DFT results

InGeTe3 (P-31m) by HISS (remark: doubtful) → harmonic mean of the directional hole effective masses 0.292 m0
HfBaAs₂O₈ (#12) by hybrid DFT (HSE06) (remark: doubtful) → harmonic mean of the directional hole effective masses 3.659 m0
LaCu₂SbO₂SSe (#44) by vdW-DF-cx → harmonic mean of the directional hole effective masses 1.044 m0
ordered ZrS₁.₇₅Se₀.₂₅ (#8) by DFT (LDA) → harmonic mean of the directional hole effective masses 0.335 m0, G_Hill 30.51 GPa, isotropic Young's modulus in the Voigt–Reuss–Hill (VRH) scheme 74.28 GPa, ν (Hill average) 0.217